First-principles data

Within HSE06 on r2SCAN geometries, a Ga atom (bonded to 5 O; 3.38 Å from the defect) at an O vacancy holding two H (charge 0; as two H on metals; the missing O was bonded to 2 In and 1 Zn; nearest metals In at 2.0 Å, In at 2.4 Å, Zn at 3.2 Å, Ga at 3.3 Å and Ga at 3.6 Å) in am-InGaZnO4 (remark: such values missed their lab check; a learned potential made the glass; the sign means little, as η is near 1) is found to have a quadrupole coupling C_Q of ⁷¹Ga of -18.4 MHz.